{"compound": "zinc telluride", "space_group": "F-43m", "system": "non-dissociated 60° dislocation, Burgers vector 1/2⟨110⟩, line along ⟨110⟩, glide plane (111), core structure: glide set, with a 5/7 ring and a single period, dipole array with cores 21 Å apart", "method": "HSE06 on r²SCAN geometries", "remark": "this method missed its lab check; the cell has little or no gap, so it may not be converged", "HOMO position above bulk E_v, both cores considered, bulk bandgap 2.24 eV [eV]": 0.84, "lowest empty electronic level of the two cores, referenced to the bulk E_v (E_g,bulk = 2.24 eV) [eV]": 1.20}
{"compound": "adsorbed O atom on the bare (110) surface of NiAl", "system": "coverage of 1.08 nm⁻²", "method": "vdW-DF2", "remark": "the same calculation in r2SCAN+rVV10 missed its lab check", "adsorption energy E_ads (negative = exothermic) [eV]": -6.09, "adsorption energy relative to ½ O2 [eV]": -3.40}
{"compound": "substitutional Hf at the Ir site 4.4 Å below the Al/Ir-terminated IrAl(110) surface", "method": "rev-vdW-DF2", "remark": "this method missed its lab check on pure metals", "substitution energy of Hf for Ir relative to bulk Hf and bulk Ir [eV]": 1.98}
{"compound": "adsorbate-free W(110) against non-crystalline Si3N4 with 4.3 NH2 and 4.3 NH per square nanometre", "system": "initial uptake of bis(cyclopentadienyl)dimethylhafnium after the inhibitor aniline (100 Pa; a layer with a one-molecule gap in each cell wherever it stays), partial pressure of the precursor: 10 Pa", "method": "transition-state theory on optB88-vdW//r²SCAN+rVV10 (no better than guessing on published processes)", "remark": "r2SCAN+rVV10 missed its lab check on sticking probabilities; first steps on ideal surfaces, not a film's selectivity; one patch of a glass that a learned potential made; the limits are for a further step that takes 1 s or no time; the slab has a lower form; this approach missed its lab check on selectivity; uptake on W(110) is rough", "lower bound on log10(r_uptake on W(110) / r_uptake on Si3N4) at 150 °C": -3.3, "lower bound on log10(r_uptake on W(110) / r_uptake on Si3N4) at 250 °C": -5.3, "lower bound on log10(r_uptake on W(110) / r_uptake on Si3N4) at 350 °C": -6.6, "upper estimate of log10 of the uptake rate on W(110) relative to Si3N4 at 150 °C": 7.0, "upper estimate of log10 of the uptake rate on W(110) relative to Si3N4 at 250 °C": 6.9, "upper estimate of log10 of the uptake rate on W(110) relative to Si3N4 at 350 °C": 6.4}